1. SrHF [F-43m, no. 216]: TPSS hole mass (harmonic mean over directions) 5.683 m_e